[r2SCAN+rVV10] Ba2PtCuP2 (space group P-6m2): ρ = 7.02 g/cm³, energy relative to competing phases = 36 meV per atom, atomization energy per atom = 4.67 eV per atom, electronic density of states at the Fermi level N(E_F) = 0.30 per eV per atom
[r2SCAN with independent particles and HSE06's gap, at 589 nm] In2(BF4)F (space group P-1): birefringence at 589 nm (if below the direct band gap) = 1.112, n at 589 nm (for ħω < direct E_g) = 2.22